According to HSE06, a single O vacancy near where noncrystalline Al₂O₃ meets the (112̄0) face of ZnO (z = 5.3 Å into a-Al₂O₃ (z = 0 at interface 2), bonding neighbors: 3 Al) (remark: one site in one model; this method missed its lab check) has a Fermi-contact term A_iso for Al-27, atom of highest spin density, q = +1 of 629.2 MHz.